Calculated properties

- α-cristobalite SiO2(101) with single silanols (one OH per surface Si) at 4.9 per nm², reaction O-Cu(acac)* + H2O → O-Cu(OH)* + Hacac (co-reactant's ligand exchange; following O-H* + Cu(acac)2 → O-Cu(acac)* + Hacac; the grafted Cu is bonded to one O of the surface), surface cell area 1.63 nm²: rev-vdW-DF2//r2SCAN+rVV10 (remark: r2SCAN+rVV10 missed its lab check on barriers; a higher saddle may lie on the way; the saddle may be that of another motion) activation energy with respect to the adsorbed reactant 1.07 eV, E_TS − E(separated reactants) 0.34 eV, reverse reaction barrier relative to the adsorbed product state 0.11 eV, overall barrier height, largest energy difference between any state and a later, higher one, counting desorption 1.67 eV